Calculated properties

In the lab, the (110) surface of InSb (F-43m) shows an electron affinity of 4.59 eV (single crystal, (110) face, photoelectric threshold minus gap). zinc-blende indium antimonide(110) (space group No. 216) (9.4-Å-thick slab) was studied in PBE, where its electron affinity equals 3.9 eV. A 2D sheet of monoclinic SnBiSbTe4 (space group No. 12) (layer count 2) was studied in rVV10, where its mean electron effective mass equals 0.10 m_e.